## Zr2TiMoSe8 in C2/m
rVV10 results
remark: without LO-TO splitting
highest zone-center phonon: 265 cm⁻¹

## CoCuSn2 in P-3m1
PET-OMat-S (machine-learned potential) results
remark: without LO-TO splitting
highest zone-center phonon: 229 cm⁻¹

## Y3Pd2Al in P4/mmm
SevenNet-l3i5 (machine-learned potential) results
remark: without LO-TO splitting
highest zone-center phonon: 238 cm⁻¹

## Mn3FeNi2 in P4/mmm
r²SCAN results
remark: doubtful: it relaxed to a cell whose proportions differ from the given one's by over 8%; without LO-TO splitting
highest zone-center phonon: 293 cm⁻¹

## CaIn2Ga2 in I4/mmm
GGA-PBEsol results
remark: without LO-TO splitting
highest zone-center phonon: 248 cm⁻¹

## Hf3Pt2NiAl3 in P-62m
MACE-MPA-0 (machine-learned potential) results
remark: without LO-TO splitting
highest zone-center phonon: 291 cm⁻¹

## TiNiSi2 in P4/nmm
GGA-PBEsol results
remark: without LO-TO splitting
highest zone-center phonon: 394 cm⁻¹

## CaMg2S3 in P-3m1
N12 results
remark: without LO-TO splitting
highest zone-center phonon: 365 cm⁻¹

## Ba2CuZn in Amm2
MACE-MPA-0 (machine-learned potential) results
remark: without LO-TO splitting
highest zone-center phonon: 125 cm⁻¹

## Sr2Ga2Ge in C2/m
PET-MAD-S 1.6 (machine-learned potential) results
remark: without LO-TO splitting
highest zone-center phonon: 269 cm⁻¹

## Rb2PdF3Cl in Amm2
PET-MAD-S 1.6 (machine-learned potential) results
remark: without LO-TO splitting
highest zone-center phonon: 503 cm⁻¹

## ordered Mg0.25Cd0.5Hg0.25Te in P3m1
MACE-MPA-0+D3(BJ) (machine-learned potential) results
remark: without LO-TO splitting
highest zone-center phonon: 245 cm⁻¹